With r2SCAN, we obtain for the Ge_Si–As_Si pair in alpha-quartz silicon(IV) oxide in P3_221 (charge -1, atom: O with 1 Ge at 1.72 Å and 1 As at 1.82 Å, 1.7 Å from the defect) a Bader charge of O (ground state) of -1.21 e and a change in the Bader charge of O (from the perfect crystal) of 0.42 e.